When NaCl-type YTe is calculated with r2SCAN+rVV10, the density is 6.20 g cm⁻³, the energy relative to the most stable decomposition products is 35 meV atom⁻¹, the E_coh is 4.95 eV atom⁻¹ and the density of states at the Fermi level is 0.56 per eV per atom.